Th2RuN3 (space group Immm), element: N | PET-MAD, harmonic, on a structure that the potential relaxed and DFT didn't | 1D u_rms (N, 298 K, ML potential): 0.077 Å